Computed values

formula & symmetry & case & theory & remark & result \\
\hline
BaZn2(AsO4)2 & P21/c & interstitial H & r²SCAN with HSE06 band edges & - & (+1/-1) transition level above the valence band 3.73 eV; (+1/-1) transition level below the conduction band 1.47 eV \\
Sr$_3$YCoO$_6$ (11$\bar{2}$0) & R$\bar{3}$c, rhombohedral & top layer 2 Sr, then 2 O & r²SCAN+U & - & outward relaxation of surface Sr atoms relative to the slab center -0.19 Å \\
stannite Cu2HgSiTe4 & I-42m & Sm on Hg's site & r²SCAN+rVV10 with HSE06 band edges & 4f levels left out & (+1/0) donor level above the valence band 0.84 eV; (+1/0) donor level below the conduction band 0.01 eV \\
PrCrB$_4$ (100) & Pbam, orthorhombic & top layer B, then B and PrCrB & r2SCAN & - & vacuum work function 3.99 eV \\
Pd$_3$(AsO$_4$)$_2$ (011) & P$\bar{1}$, triclinic & top layer Pd, then 2 O & r2SCAN & - & theoretical band gap at the surface 0.36 eV \\
α-quartz-type GaAsO$_4$ & - & interstitial hydrogen atom ($\mathrm{H_{i}}$), at the chemical potential limit most favorable to the defect & r²SCAN with HSE06 band edges & further charges may be stable & ΔE$_f$(q = +1) with the Fermi energy at the VBM -2.26 eV; ΔE$_f$(q = -1) with the Fermi energy at the VBM 7.09 eV \\
Ca$_4$MgSi$_2$N$_6$ & Fddd, orthorhombic & vanadium incorporated on the magnesium sublattice & r²SCAN with HSE06 band edges & - & (+2/+1) double donor level above the valence band 1.10 eV; (+2/+1) double donor level below the conduction band 2.54 eV; (+1/0) donor level above the valence band 1.91 eV; (+1/0) donor level below the conduction band 1.73 eV; (0/-1) acceptor level above the valence band 2.89 eV; (0/-1) acceptor level below the conduction band 0.75 eV \\
AgPtO$_2$ & P2/m, monoclinic & silver vacancy ($\mathrm{V_{Ag}}$), direct coordinates 0 0 0.5, Wyckoff symbol 1c & r²SCAN with HSE06 band edges & further charges may be stable & number of unpaired electrons in the 0 charge state 1; number of unpaired electrons in the -1 charge state 0.00 \\
HfZrO$_4$ & Pc, monoclinic & vacancy-silicon pair ($\mathrm{V_{Hf}}$–$\mathrm{Si_{Hf}}$), ordered arrangement of the alloy atoms & r2SCAN & the host may rearrange around Si_Hf–v_Hf(-1); the host may rearrange around v_Hf(-1); v_Hf can rearrange into a lower defect & E$_{bind}$ for ($\mathrm{Si_{Hf}}$–$\mathrm{V_{Hf}}$)$^{-1}$ from $\mathrm{Si_{Hf}}^{0}$ + $\mathrm{V_{Hf}}^{-1}$ (energy cost of separating the pair) 1.10 eV \\
Sr$_2$Ag$_2$NiO$_2$Se$_2$ (103) & I4/mmm, tetragonal & top layer SrAg, then Se, from the bulk band edges & r2SCAN & - & valence band maximum below the vacuum level 3.81 eV \\
LaZn$_2$GaAl (001) & Imm2, orthorhombic & top layer a half layer of La, then Ga & r2SCAN & - & vacuum work function 2.43 eV \\
SrMn$_7$O$_{12}$ (100) & Im$\bar{3}$, cubic & top layer SrMn$_3$O$_4$, then 4 O and, on the other side, top layer 4 O, then 4 Mn & r2SCAN & - & average surface energy of the two slab faces 1.53 J m-2; average isotropic surface stress (positive = tensile) 2.0 N/m \\